We ran r2SCANh on orthorhombic InLaO3 and found that its net magnetization is 0.00 Bohr magnetons per atom.

When TaIrGe in F-43m is calculated with r²SCAN, the net magnetization is 0.00 Bohr magnetons per atom.

We ran rev-vdW-DF2 on Al3CuSi2O9 in Cm, No. 8 and found that its net magnetization is 0.00 Bohr magnetons per atom.

When AlPt2Li in P4/mmm, No. 123 is calculated with r²SCAN, the net magnetization is 0.00 Bohr magnetons per atom.

When ordered Cd0.5Zn0.5Te0.5Se0.5 in R3m, No. 160 is calculated with HSE06+D3, the net magnetization is 0.00 Bohr magnetons per atom.

When Zr6CN3 in R3, No. 146 is calculated with r²SCAN, the net magnetization is 0.00 Bohr magnetons per atom.

We ran r2SCAN+rVV10 on ReZnO3F3 in Pmn21, No. 31 and found that its net magnetization is 0.00 Bohr magnetons per atom.

We ran r2SCAN+U on Li2Ni2S3O12 in C2/c, No. 15 and found that its net magnetization is 0.00 Bohr magnetons per atom.

We ran r2SCAN+U on Ni4GeO6 in P-3m1 (remark: the magnetic order is undecided) and found that its net magnetization is 0.18 Bohr magnetons per atom.

We ran r2SCAN+rVV10 on BiAu2La4 in I-42d, No. 122 and found that its net magnetization is 0.00 Bohr magnetons per atom.

We ran r²SCAN on Cu5Ge2 in R-3m, No. 166 and found that its net magnetization is 0.00 Bohr magnetons per atom.

When W2P in P4/nmm, No. 129 is calculated with LDA, the net magnetization is 0.00 Bohr magnetons per atom.

When PdCa2C6 in P-6m2, No. 187 is calculated with r²SCAN, the net magnetization is 0.00 Bohr magnetons per atom.

We ran r²SCAN on Hg3AgNd2 in Fmmm, No. 69 (remark: 4f moments left out; the magnetic order is undecided) and found that its net magnetization is 0.04 Bohr magnetons per atom.

When CaB2O4 in Pbcn is calculated with r²SCAN, the net magnetization is 0.00 Bohr magnetons per atom.

We ran r2SCAN+rVV10 on Cu3Al in Pmmn and found that its net magnetization is 0.00 Bohr magnetons per atom.

We ran r²SCAN on AlF3 in P6/mmm and found that its net magnetization is 0.00 Bohr magnetons per atom.

When Ta2Sc5C6F2 in R-3m, No. 166 is calculated with r²SCAN, the net magnetization is 0.00 Bohr magnetons per atom.

We ran r2SCAN+rVV10 on Nb2In3O4 in P-3m1, No. 164 and found that its net magnetization is 0.00 Bohr magnetons per atom.

When Mo3ZnSi5 in P3221 is calculated with r²SCAN, the net magnetization is 0.00 Bohr magnetons per atom.

When YGeAsTe in R3m is calculated with r2SCAN+D4, the net magnetization is 0.00 Bohr magnetons per atom.

We ran r2SCAN+rVV10 on Al12Zn6MnW4V in Pm, No. 6 and found that its net magnetization is 0.00 Bohr magnetons per atom.

When Cu2CaO4 in Ccce, No. 68 is calculated with r²SCAN, the net magnetization is 0.00 Bohr magnetons per atom.

We ran r²SCAN on LiAl2AsS2 in Cmc21 and found that its net magnetization is 0.00 Bohr magnetons per atom.